Calculated properties

crystal; case; theory; remark; result
polar-oriented Al0.25Ga0.75N with SiO2 overlayers; "Ga atom (bonded to 1 O at 1.90 Å and 3 N at 1.91 to 1.94 Å; bonded to the added O; 1.4 Å into the Al0.25Ga0.75N from the interface at the N face (000-1) of Al0.25Ga0.75N) at an N dangling bond (backed by two Ga and one Al) with O in place of the N (charge 0; 1.1 Å into the Al0.25Ga0.75N from the interface at the N face (000-1) of Al0.25Ga0.75N) in a stack"; HSE06 ΔSCF; "atoms' shifts narrowly missed their lab check; one small model of the interface"; Ga 2p chemical shift relative to the same atom in the absence of the defect 0.28 eV
PF3 adsorbed on CsCl-type RuSi(110), Ru/Si termination, P precoverage 6.2 nm⁻²; 0.97 nm² cell; rev-vdW-DF2; -; "nearest surface Ru distance from adsorbate P 2.23 Å; minimum P-P bond length between adsorbate and surface 2.80 Å; d(F–P) in the adsorbate 1.58 Å"